Simulation summary

Ba1 N2 Zr1 in P4/nmm by an optimally tuned hybrid (PBE-based) → SR exact-exchange weight from optimal tuning 14.8 %, spread of the Wannier function used for tuning 2.66 Å²
Cu1 F1 S1 Sr1 in P4/nmm by an optimally tuned hybrid (PBE-based) → SR exact-exchange weight from optimal tuning 24.9 %, spread of the Wannier function used for tuning 2.20 Å²